| Formula | Space group | System | Method | Change of the net moment by a vacancy [μB] |
|---|---|---|---|---|
| Sr2MnFeO6 | R3m, rhombohedral | neutral O-site vacancy | r2SCAN+U | 2 |
| Ba2CdAs2 | Ibam, orthorhombic | neutral Cd-site vacancy | DFT-r2SCAN | 0.00 |
| TlInCl2 | Fm-3m | neutral Cl vacancy | r2SCAN+rVV10 | 1 |
| NaVTeO6 | Ima2 | neutral O vacancy | r2SCAN+U | 0.00 |
| double perovskite Ba2NiMoO6 | - | neutral O-site vacancy | r2SCAN+U | 2 |
| Cs2Cu2TiSe4 | P4_2/mcm, tetragonal | neutral Se-site vacancy | DFT-r2SCAN | 0.00 |
| GdCuO2 | R-3m, rhombohedral | neutral O-site vacancy | DFT-r2SCAN | 0.00 |
| KCoO2 | P4/nmm, tetragonal | neutral O-site vacancy | r2SCAN+U | 0.00 |
| dolomite-type MgSn(BO3)2 | - | neutral O-site vacancy | DFT-r2SCAN | 0.00 |
| Pt3Cu2Zn | Immm | neutral Zn vacancy | DFT-r2SCAN | 0.00 |
| LiFeSnO4 | Imma, orthorhombic | neutral O-site vacancy | r2SCAN+U | 2 |
| alpha-LiAlO2 | R-3m, rhombohedral | neutral Al-site vacancy | DFT-r2SCAN | 3 |